We ran hybrid DFT (HSE06) on C$_{O}$–Ti$_{Hf}$ in m-hafnium dioxide (charge +1, spin 1/2, on the O site with 3 Hf at a mean 2.08 Å, about C1 symmetry, nucleus: Hf with 6 O at 2.04 to 2.24 Å and 1 C at 2.36 Å, 2.36 Å from the atom with the most spin) (remark: hardly checked against measurements for such a metal; this charge is never the stable one; the isotropic part lacks core polarization) and found that its principal component of A(¹⁷⁷Hf) with the smallest absolute value is 12.0 MHz, its intermediate-magnitude principal value of the ¹⁷⁷Hf hyperfine tensor is 12.6 MHz and its largest-magnitude principal value of the ¹⁷⁷Hf hyperfine tensor is 18.7 MHz.